Calculated properties

We ran DFT-HSE06 on Br5CsRb3Tl (P1, no. 1) (remark: doubtful) and found that its effective mass of electrons is 0.66 mₑ.
We ran DFT (LDA) on O4PbSr2 (Cmce, no. 64) and found that its effective mass of electrons is 0.50 mₑ.
We ran DFT-r2SCAN on LaTe4Tl2Y (P2/m, no. 10) and found that its effective mass of electrons is 0.65 mₑ.
We ran OFR2 on GaBrI2 (C2/m) and found that its effective mass of electrons is 0.69 mₑ.
When AgAlSeTe (I2_12_12_1, no. 24) is calculated with DFT-PBEsol, the effective mass of electrons is 0.11 mₑ.
When Ge3Si6Sn (R3m, no. 160) is calculated with DFT-HSE06, the effective mass of electrons is 0.27 mₑ.
We ran WC on Br2CdClNa (P2_1/m, no. 11) and found that its effective mass of electrons is 0.36 mₑ.
When GaPSSi (P3m1, no. 156) is calculated with rev-vdW-DF2, the effective mass of electrons is 0.45 mₑ.
When Au2Bi2CsKRb2 (Pm, no. 6) is calculated with r2SCAN+D3(BJ)-ATM, the effective mass of electrons is 0.27 mₑ.
We ran DFT-r2SCAN on Ba4SSe7Si2 (Pm, no. 6) and found that its effective mass of electrons is 0.63 mₑ.
When BeZnSn2As4 (I-4) is calculated with HSE12, the effective mass of electrons is 0.09 mₑ.
When HgMg3SeTe3 (Pm, no. 6) is calculated with DFT-r2SCAN, the effective mass of electrons is 0.14 mₑ.